First-principles data

r2SCAN+rVV10 gives single Mn atom on freestanding pristine monolayer 1T-HfSe2 (where it lands) (remark: this method missed its lab check) a distance from the sheet's mid-plane of 2.29 Å. r2SCAN+rVV10 predicts that isolated Zn atom on substrate-free 1T-HfS2 single layer with a cross-layer S vacancy pair on nearest-neighbour top and bottom sites (where it lands) (remark: this method missed its lab check) has a distance from the sheet's mid-plane of 1.65 Å. r2SCAN+rVV10 gives Hf single atom on free-standing 1L 1H-MoS2 with three S column vacancies about one ring (where it lands) (remark: this method missed its lab check) a distance from the sheet's mid-plane of 1.72 Å. r2SCAN+rVV10 gives one Cl atom on free-standing pristine hexagonal bilayer SiO2 (at the transition state for passing through) a distance from the midplane of the sheet of 2.20 Å, a QTAIM charge of Cl of -0.16 e, a magnetic moment in the PAW sphere of Cl of 0.62 μB, a smallest separation between the guest chlorine and any oxygen atom of the host sheet of 2.56 Å, a smallest separation between the guest chlorine and any silicon atom of the host sheet of 3.09 Å and a maximum atomic displacement in the sheet of 0.19 Å. r2SCAN+rVV10 gives a single Ir adatom on free-standing pristine monolayer 1H-WSe2 under 2% biaxial tensile strain (at its deepest site) a distance from the sheet's mid-plane of 0.00 Å, a QTAIM charge of Ir of -0.21 e, a Hirshfeld magnetic moment of Ir of 0.08 μ_B, a total magnetisation of 1 μ_B, a minimum Ir–Se separation of 2.41 Å and a minimum Ir–W separation of 2.42 Å. r2SCAN+rVV10 gives single Co atom on freestanding pristine monolayer 1T-PtS2 (where it lands) (remark: this method missed its lab check) a distance from the sheet's mid-plane of 2.52 Å. r2SCAN+rVV10 predicts that a single Pd adatom on free-standing pristine monolayer 1H-MoS2 under 2% biaxial tensile strain (where it lands) (remark: this method missed its lab check) has a distance from the sheet's mid-plane of 2.76 Å. r2SCAN+rVV10 gives one Rh atom on free-standing monolayer 1H-MoSe2 with a vacancy of one Mo and all its six Se neighbours (at its deepest site) a distance from the sheet's mid-plane of 0.17 Å, a QTAIM charge of Rh of -0.41 e, a Hirshfeld magnetic moment of Rh of 0.05 μ_B, a total magnetisation of 1 μ_B, a minimum Rh–Mo separation of 2.35 Å and a minimum Rh–Se separation of 2.38 Å.